Task: estimate the PBEsol result for a neutral Si vacancy (next to 2 Mo, 5 Si and 3 W) in WMo2Si6 (C222) (36-atom cell, from the pure elements).
Answer: energy of formation 1.60 eV

Q: What does r2SCAN give for a neutral P monovacancy (next to 3 Al and 1 In) in InAl<sub>4</sub>P<sub>3</sub>As<sub>2</sub> (#8) (30-atom cell, from the pure elements)?
A: The energy of formation is 4.21 eV.

Task: estimate the PBEsol result for a neutral Si monovacancy (next to 5 Si, 2 Ta and 3 W) in TaW<sub>3</sub>Si<sub>8</sub> (#69) (24-atom cell, from the pure elements) (remark: doubtful: it includes the strain energy of another functional's geometry).
Answer: energy of formation 3.17 eV

Q: What does SevenNet-l3i5 (machine-learned potential) give for a neutral O monovacancy in Zn<sub>2</sub>HfO<sub>4</sub> (#227) (28-atom cell, from the pure elements)?
A: The energy of formation is 5.58 eV.